Calculations on a single Ag atom adsorbed on Cu(110) at a biaxial strain of −3% with r2SCAN+rVV10 (remark: this method missed its lab check on metal adatoms) yield an adsorption energy from the free atom (negative if bound) of -3.036 eV. With DFT-PBEsol, we obtain for a single W adatom on one pseudomorphic layer of Ru grown on Mo(110) (remark: the same calculation in r2SCAN+rVV10 missed its lab check on metal adatoms; probably depends on the cell's size; the added element's arrangement is assumed) an adsorption energy from the free atom (negative if bound) of -7.881 eV. Calculations on a single W adatom on the Ta(110) surface alloy with 25 at.% Cr in the outermost layer with DFT-PBEsol (remark: the same calculation in r2SCAN+rVV10 missed its lab check on metal adatoms; the added element's arrangement is assumed) yield an adsorption energy from the free atom (negative if bound) of -7.904 eV. With RPBE, we obtain for a single Au adatom on Pt(100) (remark: the same calculation in r2SCAN+rVV10 missed its lab check on metal adatoms) an adsorption energy from the free atom (negative if bound) of -2.805 eV.